Simulation summary

compound & symmetry & case & theory & remark & result \\
\hline
Re diffusion in bulk hcp Ru & - & - & PBEsol & the same calculation in r2SCAN missed its lab check & vacancy-mediated migration barrier of substitutional Re on Ru sites, as an Re–vacancy pair 2.54 eV \\
monoclinic HfO2 & P21/c & Ti on Hf's site next to interstitial N, net spin 0 μB at charge +3 and 1 μB at charge +2, in a metastable form at charge +2 & HSE06 & it has rearranged away from the named sites; the host also self-traps holes; such energies were too low in their lab check & vertical emission energy for radiative hole capture at charge state +2 2.14 eV; vertical photoionisation energy for hole release from charge state +3 4.28 eV \\
gaseous CoCp(NCMe) & - & name: (acetonitrile)(cyclopentadienyl)cobalt & ωB97M-V//ωB97X-D3(BJ) & a ground state's spin is unsure & Co 3d character of the orbital vacated on vertical ionization 77 %; N 2p character of the orbital vacated on vertical ionization 10 %; C 2p character of the orbital vacated on vertical ionization 8 %; r.m.s. radius of the orbital that loses an electron on vertical ionisation 1.2 Å \\
α-Al2O3 & - & Os-for-Al substitution, charge +3, spin 1, about C1 symmetry, nucleus: Al with 6 O at 1.78 to 2.17 Å, 2.92 Å from the atom with the most spin & HSE06 & - & ²⁷Al nuclear quadrupole coupling constant (NQCC) -4.82 MHz; EFG asymmetry parameter η 0.34; spin-up minus spin-down electron count in the atom's Voronoi cell 0.004 electrons; net s-electron spin within the atom's projector augmented-wave sphere 0.001 electrons; integrated p spin density inside the atomic PAW sphere 0.002 electrons \\